(101)-oriented La1 Sc5 Zn4 surface (P4/mmm), slab thickness = 13.1 Å; LDA; electron work function 3.68 eV
(101̄0)-oriented Mo4 Nb1 Ru2 Ti1 surface (R3̄m), slab thickness = 6.4 Å; HSE12s; electron work function 3.91 eV
(010)-oriented Co2 Ga5 La1 surface (Immm), slab thickness = 10.2 Å; BEEF-vdW; electron work function 4.20 eV
(112̄0)-oriented F6 Nb1 Zn1 surface (P312), slab thickness = 10.0 Å; HSEsol; electron work function 5.35 eV
Nb, (001)-oriented film, ≈14 Å thick, Nb → Ta substitution at the outermost Nb sites; HSE06; electron work function 4.98 eV
Mo2Ru4CuAl (R-3m), (11-20) surface, 10.6 Å film; LDA; electron work function 4.86 eV
Lu1 Sn2, (001)-oriented film, roughly 8 angstroms thick; HSE06; electron work function 3.99 eV
La6GaSn2 (P-62m), (10-10) surface, 14.1 Å film; r2SCAN; electron work function 2.58 eV